Simulation summary

At the DFT (PBEsol) level, orthorhombic Cd1 Mg2 O1 Te2 [C222] shows an average volume per atom of 22.4 Å3/atom.
According to WC, orthorhombic Hf1 Pt2 [Fmmm] has a DOS within ~0.4 eV of E_F of 0.647 states/eV per atom.
At the r2SCAN+rVV10 level, Y2InGa [Amm2] (remark: doubtful) shows an average Fermi velocity of 3.075 10⁵ m/s.
According to DFT (r2SCAN), tetragonal Au1 Ta4 [I4/m] has a lowest zone-centre optic mode frequency (negative when imaginary) of 98.77 1/cm.
According to evGW0@r2SCAN, triclinic ordered Cu₂ZnGeSe₂.₅S₁.₅ [P1] has a calculated VBM–CBM gap of 1.07 eV.
At the hybrid DFT (HSE06) level, w-boron nitride [P6₃mc] (applied [112̄0]–[11̄00] shear of +0.75%) shows an average nearest-neighbor distance ⟨d_NN⟩ of 1.552 Å, a minimum first-shell coordination distance d_min of N of 1.552 Å and a longest N–neighbour distance in the first coordination sphere of 1.570 Å.
According to rVV10, triclinic Br2 Ga1 I1 [P1̄] (at 8 gigapascals) has a lowest zone-centre optic mode frequency (negative when imaginary) of 40.82 1/cm.
According to HSE06+BSE, Rb2SCl6 [Fm-3m] (-0.5% uniaxial strain along [111]) has a ground-state direct-exciton binding energy of 1.008 eV and a lowest bright exciton energy of 2.415 eV.
At the hybrid DFT (HSE06) level, trigonal Cl6 K1 Sr1 Tl1 [P312] shows a calculated VBM–CBM gap of 3.77 eV.
At the DFT-LDA level, tetragonal C1 Hf1 N1 Nb1 [P4/mmm] shows an E_f of -1.38 eV atom⁻¹.
According to DFT (r2SCAN), rhombohedral As1 Ga7 P6 [R3m] has an average volume per atom of 20.6 Å3/atom.
According to DFT (r2SCAN), cubic Al1 Mo1 Ni1 Ti1 [F4̄3m] has an average volume per atom of 14.0 Å3/atom.
At the DFT (r2SCAN) level, CsK4Cl5 [Immm] (on the lattice of CsRb4Cl5) shows a lowest zone-centre optic mode frequency (negative when imaginary) of 30.32 1/cm, a mean clamped-ion dielectric constant of 2.160 and a n_∞ (orientational average) of 1.470.
At the DFT (r2SCAN) level, Mg2AgInSe4 [I-42m] (+0.75% biaxial strain in the (100) plane) (remark: without LO-TO splitting) shows a maximum zone-center phonon frequency (no LO-TO splitting) of 278 1/cm.
According to PET-OMAD-S (machine-learned potential), orthorhombic platinum digermanide (PtGe₂) [Pnnm] has a lowest zone-centre optic mode frequency (negative when imaginary) of 63.66 1/cm.
According to SevenNet-l3i5 (machine-learned potential), In5N4P [R3m] (at 20 GPa) (remark: without LO-TO splitting) has a maximum zone-center phonon frequency (no LO-TO splitting) of 624 1/cm.